{"formula": "Sr2Sn(OH)8", "sg": "P2_1/c, no. 14", "xc": "r2SCAN shifted to the HSE06 gap", "n∞": 1.64, "ε∞": 2.69, "n at 589 nm": 1.65, "static electronic birefringence": 0.016, "refractive-index anisotropy at 589 nm": 0.016, "Abbe coefficient": 62}
{"formula": "NaSeO2", "sg": "P2/c", "xc": "r2SCAN+rVV10 shifted to the HSE06 gap", "computed onset–gap separation (E_onset − E_gap) [eV]": 0.00, "direct optical absorption onset E_onset at 10 μm⁻¹ [eV]": 2.75, "optical absorption coefficient for vertical transitions at a wavelength of 589 nm [per μm]": 0.00, "ideal solar cell efficiency for a 0.5 μm thick absorber with direct absorption only [%]": 9.0}
{"formula": "La3Au2Ge4", "sg": "C2/m, no. 12", "xc": "DFT-r2SCAN", "N(EF) [per eV per atom]": 0.49}
{"formula": "KUS2", "sg": "R-3m", "xc": "r2SCAN+rVV10", "computed band gap of the insulating spin channel [eV]": 3.24}
{"formula": "Mg2InSn3", "sg": "Cmmm", "xc": "DFT-r2SCAN", "dip position in the reflection spectrum [nm]": 490, "reflectivity at the dip [%]": 76}
{"formula": "Pd5Te", "sg": "C2/m, no. 12", "xc": "DFT-r2SCAN", "electric field gradient Vzz at Te [×10²¹ V/m²]": -5.85, "η of the EFG at Te": 0.58}
{"formula": "BaLaAg10", "sg": "Pmmm, no. 47", "xc": "DFT-r2SCAN", "elastic modulus c44 [GPa]": 20.1, "elastic modulus c55 [GPa]": 21.1, "elastic modulus c66 [GPa]": 21.6}
{"formula": "C13H8ClCuN5O", "sg": "P2_1/m, no. 11", "xc": "r2SCAN+rVV10 shifted to the HSE06 gap", "direct optical absorption onset E_onset at 1 μm⁻¹ [eV]": 3.61, "computed onset–gap separation (E_onset − E_gap) [eV]": 0.18, "direct optical absorption onset E_onset at 10 μm⁻¹ [eV]": 4.93, "optical absorption coefficient for vertical transitions at a wavelength of 589 nm [per μm]": 0.00, "ideal solar cell efficiency for a 0.5 μm thick absorber with direct absorption only [%]": 0.3}
{"formula": "LiCoPtS4", "sg": "Imma, no. 74", "xc": "DFT-r2SCAN", "atomisation energy per atom including spin-orbit effects [eV atom⁻¹]": 4.02}
{"formula": "Ca8MgPd2", "sg": "C2/m", "xc": "DFT-r2SCAN", "color coordinate L*": 86, "color coordinate a*": -2, "CIE b*": 13, "CIELAB chroma C*": 13}
{"formula": "Ti2TaRu5B2", "sg": "P4/mbm", "xc": "DFT-r2SCAN", "elastic modulus c11 [GPa]": 445, "elastic modulus c12 [GPa]": 197, "elastic modulus c13 [GPa]": 163, "elastic modulus c33 [GPa]": 522, "elastic modulus c44 [GPa]": 135, "elastic modulus c66 [GPa]": 149}
{"formula": "InSn2Bi", "sg": "Pmmn, no. 59", "xc": "r2SCAN+rVV10", "volume per atom [Å^3/atom]": 28.1}
{"formula": "Ba3Fe2TiO9", "sg": "P6_3mc, no. 186", "xc": "r2SCAN+U", "mean Bader effective charge QB of Ba [e]": 1.60, "mean Bader effective charge QB of Fe [e]": 1.94, "mean Bader effective charge QB of Ti [e]": 2.31, "mean Bader effective charge QB of O [e]": -1.22}
{"formula": "Y3Ni2Ge4", "sg": "C2/m, no. 12", "xc": "DFT-r2SCAN", "remark": "metallic, and in good metals electrons carry most of the heat", "K/G": 1.74, "vl [km/s]": 5.23, "S-wave velocity VS [km/s]": 2.98, "Debye sound velocity vD [km/s]": 3.31, "T_Debye [K]": 371, "amorphous limit of the lattice thermal conductivity [W/(m·K)]": 0.88}
{"formula": "VO(PO4)", "sg": "P4/nmm, no. 129", "xc": "DFT-HSE06", "computed direct band gap [eV]": 3.29, "computed Eg (with SOC) [eV]": 2.98}
{"formula": "SrMgSn2", "sg": "Pnma, no. 62", "xc": "DFT-r2SCAN", "Sr 4d contribution to N(EF) in states per eV per Sr atom": 0.18, "Sn 5s contribution to N(EF) in states per eV per Sn atom": 0.053, "Sn 5p contribution to N(EF) in states per eV per Sn atom": 0.21}
{"formula": "ScVPt6", "sg": "P4/mmm", "xc": "DFT-r2SCAN", "largest local spin moment inside an integration sphere [μB]": 1.43}
{"formula": "C6H6", "sg": "Pbca", "xc": "r2SCAN+rVV10", "average Bader volume of C [Å^3]": 11.6, "average Bader volume of H [Å^3]": 6.4}
{"formula": "Tm5Os4Ge10", "sg": "P4/mbm, no. 127", "xc": "DFT-r2SCAN", "D(EF) with spin-orbit interaction [per eV per atom]": 0.50}
{"formula": "CaPd6Cu6", "sg": "Immm, no. 71", "xc": "DFT-r2SCAN", "ρλ along the worst axis [×10⁻¹⁶ Ω m²]": 18.5}
{"formula": "Ca6Al2N", "sg": "I4/mmm", "xc": "DFT-r2SCAN", "interband contribution to ε2 at 0.5 eV": 8.6, "interband contribution to ε2 at 0.75 eV": 3.2, "interband contribution to ε2 at 1 eV": 2.1, "interband contribution to ε2 at 1.25 eV": 4.4, "interband contribution to ε2 at 1.5 eV": 9.3, "interband contribution to ε2 at 2 eV": 17}
{"formula": "Ta5Mo2", "sg": "P-1", "xc": "DFT-r2SCAN", "ρλ along the worst axis [×10⁻¹⁶ Ω m²]": 7.91}
{"formula": "FeNbO4", "sg": "Pna2_1, no. 33", "xc": "r2SCAN+U", "spacing between the uppermost valence band and the next one of like spin [eV]": 0.21}
{"formula": "K2AlF5·H2O", "sg": "Cmcm, no. 63", "xc": "r2SCAN shifted to the HSE06 gap", "direct optical absorption onset E_onset at 1 μm⁻¹ [eV]": 8.78, "computed onset–gap separation (E_onset − E_gap) [eV]": 0.42, "direct optical absorption onset E_onset at 10 μm⁻¹ [eV]": 9.96, "optical absorption coefficient for vertical transitions at a wavelength of 589 nm [per μm]": 0.00, "ideal solar cell efficiency for a 0.5 μm thick absorber with direct absorption only [%]": 0.0}
{"formula": "Sc5Hf3N8", "sg": "R-3m, no. 166", "xc": "DFT-r2SCAN", "remark": "metallic, and in good metals electrons carry most of the heat", "electronic thermal conductivity from the Wiedemann–Franz law at room temperature [W/(m·K)]": 72, "K/G": 1.30, "vl [km/s]": 7.78, "S-wave velocity VS [km/s]": 4.80, "Debye sound velocity vD [km/s]": 5.29, "T_Debye [K]": 699, "amorphous limit of the lattice thermal conductivity [W/(m·K)]": 1.9}
{"formula": "SrZn3Ga2", "sg": "C2/m", "xc": "DFT-r2SCAN", "electric field gradient Vzz at Sr [×10²¹ V/m²]": 0.45, "η of the EFG at Sr": 0.70, "magnitude of e²qQ/h at the Sr site [MHz]": 3.34, "highest ν_NQR(Sr) [MHz]": 0.534}
{"formula": "Bi12RuO20", "sg": "I23, no. 197", "xc": "DFT-r2SCAN", "average Bader volume of Bi [Å^3]": 19.9, "average Bader volume of Ru [Å^3]": 13.4, "average Bader volume of O [Å^3]": 14.2}
{"formula": "Ag2AlAsSe4", "sg": "I-4", "xc": "r2SCAN+rVV10", "formation enthalpy [eV atom⁻¹]": -0.30}
{"formula": "La2Pt3AuAs4", "sg": "P-4m2", "xc": "DFT-r2SCAN", "ρλ along the worst axis [×10⁻¹⁶ Ω m²]": 51.6}
{"formula": "Bi3MnSe6", "sg": "R3", "xc": "r2SCAN+rVV10", "magnetization M [μB per atom]": 0.40}
{"formula": "K2PtTeS", "sg": "Imm2", "xc": "r2SCAN+rVV10", "conduction-band effective mass [m_e]": 0.55}
{"formula": "MnRuSi", "sg": "Pnma, no. 62", "xc": "DFT-r2SCAN", "computed bandgap [eV]": 0.00}